DFT results

## amorphous SiO2 with 4.1 OH per nm², reaction O-H* + HfCpCl3 → O-Hf(C5H5)Cl2* + HCl (HfCpCl3 = trichloro(cyclopentadienyl)hafnium), 1.45 nm² cell
r2SCAN+rVV10 results
remark: one patch of a glass that a learned potential made; the slab has a lower form
Bader charge of the reacting O atom at the transition state: -1.49 e
Bader charge of the reacting H atom at the transition state: 0.47 e
Bader charge of the reacting Hf atom at the transition state: 2.41 e
Bader charge of the reacting Cl atom at the transition state: -0.52 e